Pt2AuCu3Pd2 (space group Fmmm, No. 69) was studied in DFT (r2SCAN), where its atomic volume equals 14.2 Å^3/atom. ordered Li2BeSn0.25Ge0.75 (space group P-43m, No. 215) was studied in TM, where its atomic volume equals 12.4 Å^3/atom.